RuCl2(CO)3* → RuCl(CO)3* + Cl* on Ru(0001) already carrying 13.8 × 10¹⁴ Al adatoms/cm², 1.02 nm² cell / rev-vdW-DF2 (remark: this method missed its lab check on clean surfaces' barriers) / TS energy vs. gas-phase reactant -3.40 eV / ΔEa,app (covered − clean), with gas-phase reference states 1.41 eV
HCOOH* → COOH* + H*, Rh(111), 2.5 Me-amd nm⁻² precoverage, 1.57 nm² cell, Me-amd: N,N'-dimethylacetamidinate / rev-vdW-DF2 (remark: this method missed its lab check on clean surfaces' barriers; the barrier may be too high, as the path starts above the reactants' lowest state; any barrier to entering the layer is left out) / TS energy vs. gas-phase reactant -0.48 eV
reaction Ir(C2H4)2(acac)* → Ir(C2H4)(acac)* + C2H4* on Ir(111) precovered with 7.4 O per nm², 1.61 nm² cell, acac: acetylacetonate / rev-vdW-DF2 (remark: this method missed its lab check on clean surfaces' barriers; any barrier to entering the layer is left out) / TS energy vs. gas-phase reactant -0.58 eV
the reaction SiF3I* → SiF2I* + F* on Co/Si-terminated CoSi2(110) / RPBE//rev-vdW-DF2 (remark: the path may rise further; only an estimate, as no saddle converged) / TS energy vs. gas-phase reactant 0.58 eV